DFT results

| compound | system | method | remark | mean Ga 1s core-level binding-energy shift in the initial-state approximation for the 36 sites bonded to 4 O, with respect to the mean of all Ga sites [eV] | mean Ga 1s core-level binding-energy shift in the initial-state approximation for the 11 sites bonded to 5 O, with respect to the mean of all Ga sites [eV] |
|---|---|---|---|---|---|
| non-crystalline In–Ga–Zn oxide with [In]:[Ga]:[Zn] = 1:4:1 | 48 Ga atoms, defect-free quenched configuration #6 | r²SCAN | not checked against measurements; a learned potential made the glass | 0.02 | -0.05 |